- InTaO4 (indium tantalate) in C2/m, uniaxially strained by +0.75% along [010]: r²SCAN energy relative to the unstrained cell 0.577 meV/atom, uniaxial stress, positive in tension 1.728 GPa
- MgCdZn2TeSe3 in Cm, +1.5% shear strain between [010] and [001]: r²SCAN energy relative to the unstrained cell 0.416 meV/atom, shear stress 0.335 GPa
- AgLuFr2Br6 in Fm-3m, uniaxially strained by -0.75% along [110]: PBEsol energy relative to the unstrained cell 0.157 meV/atom, uniaxial stress, positive in tension -0.202 GPa
- NbAs2 in C2/m, +1.5% biaxial strain in the (100) plane: r²SCAN energy relative to the unstrained cell 6.480 meV/atom, mean in-plane stress, positive in tension 3.724 GPa
- PbTe (lead telluride) in P6_3/mmc, uniaxially strained by +0.8% along [11-20]: MS2 energy relative to the unstrained cell 0.213 meV/atom, uniaxial stress, positive in tension 0.266 GPa
- fluorite-type CoSi2 in Fm-3m, +2% biaxial strain in the (110) plane: GFN1-xTB (tight binding) energy relative to the unstrained cell 6.103 meV/atom, mean in-plane stress, positive in tension 3.230 GPa
- wurtzite cadmium sulfide, -1.5% [1-100] uniaxial strain, lateral dimensions fixed: PET-OMat-S (machine-learned potential) energy relative to the unstrained cell 1.427 meV/atom, uniaxial stress, positive in tension -1.175 GPa
- ordered Sn0.5Ge0.4Si0.1 in Imm2, [001]–[100] shear strain: +2.25%: GFN1-xTB (tight binding) energy relative to the unstrained cell 1.015 meV/atom, shear stress 0.520 GPa
- zinc blende indium phosphide, [110]–[001] shear strain: +3.6%: PBEsol energy relative to the unstrained cell 4.437 meV/atom, shear stress 1.560 GPa
- W2GaC in R3m, +2.4% biaxial strain in the (0001) plane: HSE06 (remark: doubtful) energy relative to the unstrained cell 13.43 meV/atom
- tausonite (strontium titanate), [110]–[001] shear strain: +2.25%: LDA energy relative to the unstrained cell 2.223 meV/atom, shear stress 2.780 GPa
- monoclinic silver carbonate, -0.75% biaxial strain parallel to (010): PBEsol energy relative to the unstrained cell 0.397 meV/atom, mean in-plane stress, positive in tension -0.691 GPa
- Zn4MgS4Se in R3m, +2% biaxial strain parallel to (0001): r²SCAN energy relative to the unstrained cell 7.149 meV/atom, mean in-plane stress, positive in tension 2.680 GPa
- AlInBP3 in Cm, +2.4% [010] uniaxial strain, lateral dimensions fixed: PBEsol+D3 energy relative to the unstrained cell 5.167 meV/atom, uniaxial stress, positive in tension 3.635 GPa
- Bi2Ti4O11 in C2/m, +2% biaxial strain in the (001) plane: r2SCAN+SOC energy relative to the unstrained cell 8.258 meV/atom, mean in-plane stress, positive in tension 5.309 GPa
- Cu2MgBaP2 in P-3m1, -1% biaxial strain parallel to (11-20): HSE06 energy relative to the unstrained cell 1.847 meV/atom, mean in-plane stress, positive in tension -1.609 GPa
- CuAlS2 (copper aluminum disulfide) in P6_3/mmc, +2.4% [11-20] uniaxial strain, lateral dimensions fixed: MACE-MPA-0+D3(BJ) (machine-learned potential) energy relative to the unstrained cell 3.611 meV/atom, uniaxial stress, positive in tension 2.648 GPa
- AlSiCN in P3m1, +2.4% biaxial strain in the (0001) plane, other dimensions held: LDA energy relative to the unstrained cell 20.27 meV/atom, mean in-plane stress, positive in tension 12.60 GPa
- Ba2ReH7 in Cm, +0.8% biaxial strain in the (001) plane: PBEsol energy relative to the unstrained cell 0.417 meV/atom, mean in-plane stress, positive in tension 0.599 GPa
- InGaPAs in R3m, -4.5% biaxial strain in the (0001) plane: MS-B86bl energy relative to the unstrained cell 45.76 meV/atom, mean in-plane stress, positive in tension -6.917 GPa
- Al3GaBAs5 in R3m, -0.75% biaxial strain parallel to (0001): r²SCAN energy relative to the unstrained cell 1.322 meV/atom, mean in-plane stress, positive in tension -1.356 GPa
- ordered Mg0.5Zn0.5Te in P-4m2, uniaxially strained by +1.2% along [001]: LDA energy relative to the unstrained cell 0.438 meV/atom, uniaxial stress, positive in tension 0.411 GPa
- B3N2P in Imm2, +3.6% biaxial (100) strain at constant perpendicular cell length: r²SCAN energy relative to the unstrained cell 43.73 meV/atom, mean in-plane stress, positive in tension 23.76 GPa
- Mg3Nb2O8 in C2/m, -1.5% uniaxial strain along [001]: r²SCAN energy relative to the unstrained cell 1.259 meV/atom, uniaxial stress, positive in tension -2.271 GPa
- ordered Mg0.4Zn0.6O in I-4m2, -3% biaxial strain parallel to (001): PBEsol energy relative to the unstrained cell 7.525 meV/atom, mean in-plane stress, positive in tension -3.423 GPa
- Pb3O4 in Pbam, +1.5% uniaxial strain along [010]: r²SCAN energy relative to the unstrained cell 1.051 meV/atom, uniaxial stress, positive in tension 1.291 GPa
- SnIn4O8 in C2/m, -2.4% [001] uniaxial strain, lateral dimensions fixed: MACE-MPA-0 (machine-learned potential) energy relative to the unstrained cell 4.974 meV/atom, uniaxial stress, positive in tension -4.417 GPa
- AlN in F-43m, +1.5% uniaxial strain along [111], other dimensions held: LDA energy relative to the unstrained cell 3.150 meV/atom, uniaxial stress, positive in tension 6.758 GPa
- WY6O12 in R-3, uniaxially strained by +1.2% along [0001]: PBEsol energy relative to the unstrained cell 1.246 meV/atom, uniaxial stress, positive in tension 2.482 GPa
- Hf2AlSi2 in Immm, +0.8% biaxial strain in the (010) plane: PET-MAD-S 1.6 (machine-learned potential) energy relative to the unstrained cell 1.750 meV/atom, mean in-plane stress, positive in tension 2.087 GPa
- Sc3GaAlN5 in R3m, +1.5% uniaxial strain along [0001]: PET-OMat-S (machine-learned potential) energy relative to the unstrained cell 2.290 meV/atom, uniaxial stress, positive in tension 3.765 GPa
- Au3VSe4 in P-43m, +1.5% biaxial strain in the (110) plane: PBEsol energy relative to the unstrained cell 2.083 meV/atom, mean in-plane stress, positive in tension 0.840 GPa